DFT results

the gas-phase ligand exchange MoO2Br2 + SiH3N(CH3)2 → MoO2(N(CH3)2)Br + SiH3Br | PW6B95-D3(BJ)//ωB97X-D3(BJ) (remark: not checked against measurements) | activation enthalpy at 298 K relative to the separated reactants on the singlet surface: 23.3 kJ mol⁻¹
gas-phase reaction Pt(MeCp)(CH3)3 → Pt(CH3)2 + cyclo[C(CH3)CHCH(CH3)CHCH] | CCSD(T)//PBE0-D3(BJ) (remark: the same calculation in ωB97M-V missed its lab check on main-group barriers) | activation enthalpy of an individual reaction step at 298 K: 191.9 kJ mol⁻¹
gas-phase reaction AlH2Cl → AlH + HCl | ωB97M(2)//PBE0-D3(BJ) (remark: not checked against measurements) | single-step barrier height in enthalpy at 298 K: 306.8 kJ mol⁻¹
gas-phase reaction Rh(hfac)(C2H4)2 + H2 → RhH(C2H4)2 + Hhfac, hfac: hexafluoroacetylacetonato | ωB97M-V//PBE0-D3(BJ) (remark: not checked against measurements; the saddle lies below the separated products; oxidative addition wasn't searched) | Δ‡H (one step, 298 K, from separated reactants): 115.0 kJ mol⁻¹ | Gibbs free energy of activation at 298 K and 1 bar (one step, relative to separated reactants): 144 kJ mol⁻¹ | Gibbs free energy of activation at 500 K and 1 bar (one step, relative to separated reactants): 166 kJ mol⁻¹ | Gibbs free energy of activation at 700 K and 1 bar (one step, relative to separated reactants): 188 kJ mol⁻¹
gas-phase reaction MoOF4 + cyclo[NHSiH2NHSiH2] → MoO(NHSiH2NHSiH2F)F3, second reactant: a molecular model of a silazane ring of two Si; surface modeled: silicon nitride | r²SCAN-D4//ωB97X-D3(BJ) (remark: not checked against measurements; a structure keeps a stray imaginary mode) | activation enthalpy at 298 K relative to the separated reactants on the singlet surface: -36.4 kJ mol⁻¹
the gas-phase reaction PEt3 + NH3 → PEt2(NH2) + C2H6 | r²SCAN-D4//PBE0-D3(BJ) (remark: not checked against measurements; the barrier from the reactants' complex may be much higher) | Δ‡H (one step, 298 K, from separated reactants): 271.7 kJ mol⁻¹
bimolecular gas-phase abstraction step OH + SiH(CH₃)₃ → H₂O + Si(CH₃)₃ | r²SCAN-D4//ωB97X-D3(BJ) (remark: the same calculation in ωB97M-V missed its lab check on activation energies) | enthalpy of activation at 298 K (doublet pathway, from separated reactants): -11.7 kJ mol⁻¹
the gas-phase abstraction Ru(EtCp)2 + OH → Ru(cyclo[C(CHCH3)CHCHCHCH])(EtCp) + H2O | r²SCAN-D4//ωB97X-D3(BJ) (remark: the same calculation in ωB97M-V missed its lab check on activation energies) | enthalpy of activation at 298 K (doublet pathway, from separated reactants): -45.1 kJ mol⁻¹
the gas-phase reaction MoHCl3(NCMe)2 → MoCl2(NCMe)2 + HCl, NCMe: acetonitrile | PBE0-D3(BJ) (remark: not checked against measurements; the products need a change of spin) | single-step barrier height in enthalpy at 298 K: 126.4 kJ mol⁻¹ | Δ‡S (one step, 298 K, 1 bar): 21 J/(mol K)
gas-phase reaction GeH3(OiPr) → GeH3(OH) + propene | ωB97M-V//PBE0-D3(BJ) (remark: not checked against measurements) | single-step barrier height in enthalpy at 298 K: 255.1 kJ mol⁻¹ | Gibbs activation energy of the one-step reaction at 298 K and 1 bar: 252 kJ mol⁻¹ | Gibbs activation energy of the one-step reaction at 500 K and 1 bar: 251 kJ mol⁻¹ | Gibbs activation energy of the one-step reaction at 700 K and 1 bar: 250 kJ mol⁻¹
gas-phase abstraction Cu(iPr-amd) + Cl → Cu(CH3CH(CH3)NC(CH3)NC(CH3)CH3) + HCl, iPr-amd: N,N'-diisopropylacetamidinate | PW6B95-D3(BJ)//ωB97X-D3(BJ) (remark: the same calculation in ωB97M-V missed its lab check on activation energies; the saddle lies below the separated products) | enthalpy of activation at 298 K (doublet pathway, from separated reactants): -141.8 kJ mol⁻¹
CH₄ oxidative addition at the (acac)Rh fragment to form (acac)RhH(CH₃) in the gas phase, acac: acetylacetonate | CCSD(T)//ωB97X-D3(BJ) (remark: the same calculation in ωB97M-V missed its lab check on activation energies; a ground state's spin is unsure; its basis overbinds saddles with such heavy atoms, so the barrier is probably too low) | activation enthalpy at 298 K relative to the separated reactants on the singlet surface: -47.9 kJ mol⁻¹
the gas-phase reaction Zr(NiPr2)4 → Zr(NHiPr)(NiPr2)3 + propene | PBE0-D3(BJ) (remark: not checked against measurements) | single-step barrier height in enthalpy at 298 K: 260.4 kJ mol⁻¹ | Δ‡S (one step, 298 K, 1 bar): -8 J/(mol K)
gas-phase reaction of RhCl(CO)₂ with (CH₃)₂NNH₂ to form Rh(CH₃N(CH₃)NH)(CO)₂ by proton transfer and HCl elimination | ωB97M-V//ωB97X-D3(BJ) (remark: this method missed its lab check on activation energies; the saddle lies below the separated products) | activation enthalpy at 298 K relative to the separated reactants on the singlet surface: -48.6 kJ mol⁻¹
the gas-phase reaction CH3C(CH2)OH → CH2CCH2 + H2O | RPBE//PBE0-D3(BJ) (remark: the same calculation in ωB97M-V missed its lab check on main-group barriers) | activation enthalpy of an individual reaction step at 298 K: 297.8 kJ mol⁻¹
AlCl₂ + HCl abstraction channel of the gas-phase H + AlCl₃ reaction | PBE0-D3(BJ)//ωB97X-D3(BJ) (remark: the same calculation in ωB97M-V missed its lab check on activation energies; the saddle lies below the separated products) | enthalpy of activation at 298 K (doublet pathway, from separated reactants): 42.7 kJ mol⁻¹